Calculated properties

compound & space group & system & lab value & method & remark & net magnetic moment [μB per atom] \\
\hline
Fe$_{3}$Co$_{4}$Ni$_{2}$Si$_{3}$ & P$\bar{3}$m1, no. 164 & - & - & PBEsol & - & 1.12 \\
Mn3Al & I4/mmm & on the lattice of Mn3Ga & - & revPBE & - & 0.45 \\
CuCr$_{4}$FeS$_{8}$ & F$\bar{4}$3m, no. 216 & - & Fe0.5Cu0.5Cr2S4 (alloy, cation-ordered spinel, F-43m): saturation moment per atom = 0.247 μB (298 K, room temperature, not low-temperature saturation, vibrating sample magnetometer) & BLYP & - & 0.50 \\
ReSeTe & P$\bar{6}$m2, no. 187 & - & - & PBE+D3(BJ) & - & 0.09 \\
Ba$_{2}$MnVSb$_{4}$ & I$\bar{4}$m2, no. 119 & +3% (001) biaxial strain, out-of-plane dimension fixed & - & PBEsol & not the ground state & 0.62 \\
EuH$_{2}$ (europium(II) hydride) & P4$_{2}$/mnm, no. 136 & - & - & r²SCAN & - & 2.33 \\
FeF$_{2}$ (iron(II) fluoride) & P4$_{2}$/mnm, no. 136 & - & FeF2 (amorphous): saturation moment per atom = 1.3 μB (film, approximate; saturated at high field, below 21 K, magnetization) & LDA & not the ground state & 1.33 \\
Co3NiFe4 & Im-3m & -1.5% uniaxial strain along [001] & - & PBE & - & 2.12 \\